Crystal; Symmetry; Functional; Remark; ΔH_f [eV/atom]
Na₃CrI₆; P3̄1c; LDA; doubtful: it includes the strain energy of another functional's geometry; -1.19
SnTi₂Te₃Se₃; P3m1; r2SCAN+D3(BJ); doubtful: it includes the strain energy of another functional's geometry; -0.77
Ta3NbW2Co2; Pmm2; PBEsol; -; -0.08
LiBa4Bi3O12; Im-3m; r2SCAN; -; -2.04
InGa₂AlSb₄; P4̄2m; HSE06; -; -0.24
La5Zn2Sn; I4/mcm; r2SCAN; -; -0.44
LiSeAsO; Cm; r2SCAN; -; -1.05
Mg2Hg3S4Se; Imm2; PBEsol; -; -0.64